Simulation summary

[AM05] gamma-TiCu, +0.8% uniaxial strain along [100]: density of states within about 0.2 eV of the Fermi level = 0.627 states/eV per atom, mean Fermi velocity = 3.757 10⁵ m/s
[DFT-PBEsol] Ir3Co7 (P3m1, #156) (remark: doubtful: the run may have ended in a false, metastable or unconverged electronic or spin state): density of states within about 0.2 eV of the Fermi level = 1.125 states/eV per atom, spin polarisation near the Fermi level = -17.06 %, largest spin moment on one atom = 1.752 μB
[DFT-PBEsol] TaHf2N3 (Cm): density of states within about 0.2 eV of the Fermi level = 0.520 states/eV per atom
[DFT (r2SCAN)] AgCrSeTe (R3m, #160): density of states within about 0.2 eV of the Fermi level = 0.428 states/eV per atom, mean Fermi velocity = 4.018 10⁵ m/s, spin polarisation near the Fermi level = 91.50 %, largest spin moment on one atom = 3.434 μB
[DFT-PBE] Mg3Ag4In (R-3m, #166), -0.5% biaxial strain in the (0001) plane: density of states within about 0.2 eV of the Fermi level = 0.252 states/eV per atom
[DFT (LDA)] ReMoSSe3 (P3m1, #156): density of states within about 0.2 eV of the Fermi level = 0.460 states/eV per atom
[DFT-PBEsol] LiMgPdSn-type CrFeCoGa (remark: doubtful): density of states within about 0.2 eV of the Fermi level = 1.363 states/eV per atom, spin polarisation near the Fermi level = -3.15 %, largest spin moment on one atom = 2.217 μB
[DFT (LDA)] Ti3VAl2C2 (P3m1, #156), -1% biaxial strain in the (0001) plane: density of states within about 0.2 eV of the Fermi level = 0.408 states/eV per atom
[r²SCAN+rVV10] PtPd3Si4 (R3, #146), on the lattice of PtNi3Si4: density of states within about 0.2 eV of the Fermi level = 0.326 states/eV per atom
[DFT-PBEsol] PtB (P63/mmc): density of states within about 0.2 eV of the Fermi level = 0.483 states/eV per atom, mean Fermi velocity = 5.474 10⁵ m/s
[DFT-PBE] Ce4AuCdCu2 (Pmmm, #47): density of states within about 0.2 eV of the Fermi level = 2.205 states/eV per atom
[AM05] Sr2TiFeO6 (Fm-3m, #225), on the lattice of Sr2RuFeO6: density of states within about 0.2 eV of the Fermi level = 0.366 states/eV per atom, spin polarisation near the Fermi level = -87.94 %, largest spin moment on one atom = 1.688 μB
[PBE+D3] Ag5CuSn2 (Pm), -3.6% uniaxial strain along [001]: density of states within about 0.2 eV of the Fermi level = 0.270 states/eV per atom
[DFT-PBEsol] rutile VO2: density of states within about 0.2 eV of the Fermi level = 0.506 states/eV per atom, spin polarisation near the Fermi level = 83.03 %
[DFT-PBEsol] FeCoPt2 (I-4m2, #119), on the lattice of FeCoNi2: density of states within about 0.2 eV of the Fermi level = 1.162 states/eV per atom, mean Fermi velocity = 2.736 10⁵ m/s, spin polarisation near the Fermi level = 6.05 %, largest spin moment on one atom = 2.294 μB
[PBE+SOC] AgInAu2Sn (P3m1): density of states within about 0.2 eV of the Fermi level = 0.353 states/eV per atom
[DFT-PBEsol] ordered Ge0.75Sn0.25 (P-4m2, #115) (remark: doubtful): density of states within about 0.2 eV of the Fermi level = 0.057 states/eV per atom
[DFT-PBEsol] In2CuSn (C2/m, #12), at 2 GPa: density of states within about 0.2 eV of the Fermi level = 0.382 states/eV per atom, mean Fermi velocity = 11.21 10⁵ m/s
[DFT (LDA)] AgLi5AlSn (R3m, #160): density of states within about 0.2 eV of the Fermi level = 0.322 states/eV per atom
[DFT (r2SCAN)] Cs (Im-3m, #229), -2.4% uniaxial strain along [001]: density of states within about 0.2 eV of the Fermi level = 1.180 states/eV per atom, mean Fermi velocity = 6.153 10⁵ m/s
[PBE+D3(BJ)] GaAl2 (P-3m1, #164): density of states within about 0.2 eV of the Fermi level = 0.380 states/eV per atom, mean Fermi velocity = 14.37 10⁵ m/s
[vdW-DF-C09] CoNi2Ag3 (Cm), on the lattice of CoNi2Cu3: density of states within about 0.2 eV of the Fermi level = 1.337 states/eV per atom, spin polarisation near the Fermi level = -72.58 %, largest spin moment on one atom = 1.318 μB
[DFT-PBEsol] KIn2CAs (P4mm, #99) (remark: doubtful): density of states within about 0.2 eV of the Fermi level = 0.239 states/eV per atom
[DFT-PBEsol] BaSn (Cmcm, #63): density of states within about 0.2 eV of the Fermi level = 0.410 states/eV per atom